Calculated properties

With DFT-PBEsol, we obtain for the (110) surface plane of Ni4PtFeMn4 (space group P4/m, no. 83) (4.7 Å film) a work function Φ of 4.08 eV.
Calculations on Au3Bi3In2 (space group Pmmm) with HISS (remark: doubtful: it relaxed to a cell whose proportions differ from the given one's by over 8%) yield a volume per atom of 24.2 Å³ per atom.